| Crystal | Symmetry | Functional | cV(298 K) [J g⁻¹ K⁻¹] |
|---|---|---|---|
| AgInS2 (silver indium sulfide) | No. 166 | r2SCAN meta-GGA | 0.330 |
| MnGa2O4 (manganese gallate) | No. 82 | r2SCAN+U | 0.509 |
| Li5CrCl8 | No. 65 | r2SCAN+U | 0.863 |
| ZrRhAs | F-43m | r2SCAN meta-GGA | 0.261 |